First-principles data

A C atom (in CF2; bonded to 2 F, and to N of the surface) of reacted CF4 (split into CF2 (on N) and 2 × F (on Si)) on bare (0001) β-Si₃N₄ (coverage 0.67 per nm²) was studied in PBEsol ΔSCF on r2SCAN+rVV10 geometries (remark: not checked against measurements; the surface is metastable, as it has a lower form; other products may be lower; less sure, as electrons probably drifted into a level that the hole pulls down), where its core-level C 1s binding-energy shift (relative to C bonded to 4 F in gaseous CF4) equals -5.31 eV.